Simulation summary

Q: What does r2SCAN+D3(BJ) give for CdI2-type HfSe<sub>2</sub> (pressurized to 1 GPa)?
A: The relative change in volume ΔV/V<sub>0</sub> is -3.000 %.

Q: What does DFT (PBE) give for TlCu<sub>2</sub>Te<sub>2</sub> in I4/mmm (pressurized to 3 GPa)?
A: The relative change in volume ΔV/V<sub>0</sub> is -7.463 %.

Q: What does DFT (PBE) give for PdPtRb<sub>4</sub>F<sub>12</sub> in R-3m (pressurized to 1.5 GPa)?
A: The relative change in volume ΔV/V<sub>0</sub> is -7.537 %.

Task: estimate the DFT (PBEsol) result for ordered Sn<sub>0.5</sub>Ge<sub>0.25</sub>Si<sub>0.25</sub> in P-4m2 (pressurized to 3 GPa).
Answer: relative change in volume ΔV/V<sub>0</sub> -4.641 %